First-principles data

crystal; space group; method; remark; energy of mixing ΔE_mix (reference states: Zn2SeTe and Zn2SeS, both in space group P2) [meV per atom]
Zn6Se3Te2S; P1; PBE+D3(BJ); doubtful: it includes the strain energy of another functional's geometry; 11.82
Zn6Se3TeS2; P2; PBE+D3(BJ); doubtful: it includes the strain energy of another functional's geometry; 14.28